Task: estimate the r2SCAN meta-GGA result for NbZr3N4 (Pm-3m, cubic).
Answer: density of states N(E) averaged over approximately EF ± 0.2 eV 0.405 states/eV per atom, G_Hill 154.2 GPa, isotropic Young's modulus in the Voigt–Reuss–Hill (VRH) scheme 390.1 GPa, c11 600.6 GPa, c12 114.3 GPa and c44 112.8 GPa

Task: estimate the MS1 result for Sn2GeSi (R3m, rhombohedral).
Answer: density of states N(E) averaged over approximately EF ± 0.2 eV 0.079 states/eV per atom

Task: estimate the HISS result for Mo4Cr (R-3m, rhombohedral).
Answer: density of states N(E) averaged over approximately EF ± 0.2 eV 0.416 states/eV per atom

Q: What does LDA (VWN) give for Co4NiNb (F-43m, cubic)?
A: The density of states N(E) averaged over approximately EF ± 0.2 eV is 1.789 states/eV per atom, the spin polarization near the Fermi level is -64.12 % and the largest atomic spin magnetic moment is 0.890 Bohr magnetons.

Q: What does HSE06 hybrid DFT give for Ba2Ag (I4/mmm)?
A: The density of states N(E) averaged over approximately EF ± 0.2 eV is 0.862 states/eV per atom and the average vF is 4.443 10⁵ m/s.

Task: estimate the r2SCAN+rVV10 result for AuCu (Pm-3m).
Answer: density of states N(E) averaged over approximately EF ± 0.2 eV 0.271 states/eV per atom and average vF 13.12 10⁵ m/s

Task: estimate the DFT (PBEsol) result for Zr2CSb (P63/mmc).
Answer: density of states N(E) averaged over approximately EF ± 0.2 eV 0.499 states/eV per atom, G_Hill 63.93 GPa, isotropic Young's modulus in the Voigt–Reuss–Hill (VRH) scheme 167.1 GPa, c11 192.7 GPa, c12 117.3 GPa and c13 109.9 GPa

Q: What does HSE12s give for Ag5MgSr (I-4m2, tetragonal)?
A: The density of states N(E) averaged over approximately EF ± 0.2 eV is 0.368 states/eV per atom.

Task: estimate the HSE06 hybrid DFT result for In3BPSb3 (R3m, rhombohedral).
Answer: density of states N(E) averaged over approximately EF ± 0.2 eV 0.041 states/eV per atom

Task: estimate the SOGGA result for WRuAl2 (I4/mmm) (on the lattice of WRuNi2).
Answer: density of states N(E) averaged over approximately EF ± 0.2 eV 0.574 states/eV per atom and average vF 6.335 10⁵ m/s

Q: What does r2SCAN meta-GGA give for Pd2Mo (Cmcm, orthorhombic)?
A: The density of states N(E) averaged over approximately EF ± 0.2 eV is 0.527 states/eV per atom, the isotropically averaged Drude plasma energy is 4.378 eV and the direction-averaged ρλ is 12.00 10⁻¹⁶ Ω m².

Task: estimate the r2SCAN+SOC result for In2GeS (R-3m, rhombohedral) (same cell size and shape as In2SiS).
Answer: density of states N(E) averaged over approximately EF ± 0.2 eV 0.376 states/eV per atom and average vF 8.299 10⁵ m/s